Computed values

Ag5F3I2 (Immm), at 3 GPa
functional: PBE+D3(BJ)
a-axis lattice constant: 3.949 Å
b-axis lattice constant: 5.309 Å
length of lattice vector c: 17.53 Å
density: 7.682 g/cm^3
mean nearest-neighbour (NN) spacing: 2.488 Å
shortest F nearest-neighbour distance: 2.338 Å

NaFeO2 (sodium ferrite) (C2/m)
functional: GGA-PBE
a-axis lattice constant: 5.374 Å
b-axis lattice constant: 3.013 Å
length of lattice vector c: 5.667 Å
density: 4.236 g/cm^3
mean nearest-neighbour (NN) spacing: 2.128 Å
conventional-cell β: 108.7 degrees
expt.: NaFeO2 (phase not stated): density = 4.05 g/cm³